Computed values

According to vdW-DF-cx, RbBrF$_2$ (space group R-3m) (-2.25% isotropic strain within the (0001) plane) has an E$_{strained}$ − E$_{unstrained}$ of 1.799 meV atom⁻¹ and an average in-plane stress (tensile positive) of -0.485 GPa.
At the PBEsol+D3 level, BeZnSeTe (space group R3m) (uniaxially strained by +4.5% along [1-100], zero transverse strain) shows a theoretical band gap of 1.05 eV.